{"formula": "Cr4AlGa", "sg": "P4/mmm", "case": "1 + 1 superlattice", "xc": "PET-OMat-S (machine-learned potential)", "bulk modulus B [GPa]": 114}
{"formula": "Sn2Ge2SeSTe2", "sg": "Pc", "case": "2 + 2 superlattice", "xc": "MACE-MPA-0 (machine-learned potential)", "bulk modulus B [GPa]": 31}
{"formula": "monoclinic Y2Hf4C3N3", "sg": "P2/c, no. 13", "case": "2/2 superlattice", "xc": "PET-OMat-S (machine-learned potential)", "bulk modulus B [GPa]": 205}
{"formula": "ScCoB2", "sg": "Amm2", "xc": "DFT-HSE06", "remark": "doubtful: it relaxed to a cell whose proportions differ from the given one's by over 8%", "bulk modulus B [GPa]": 158}
{"formula": "monoclinic Eu2Li2Te2HF", "sg": "P21/m, no. 11", "case": "2/2 superlattice", "xc": "DFT-PBEsol", "bulk modulus B [GPa]": 42}
{"formula": "trigonal Hg3ZnSeSTe2", "sg": "P3m1, no. 156", "case": "1/1 superlattice", "xc": "DFT-PBEsol", "bulk modulus B [GPa]": 49}
{"formula": "orthorhombic Zr2Mn2Co2SnPb", "sg": "Pmn21, no. 31", "case": "2/2 superlattice", "xc": "PET-OMat-S (machine-learned potential)", "bulk modulus B [GPa]": 142}
{"formula": "monoclinic CrIrNi", "sg": "P21/m, no. 11", "xc": "MACE-MPA-0 (machine-learned potential)", "bulk modulus B [GPa]": 240}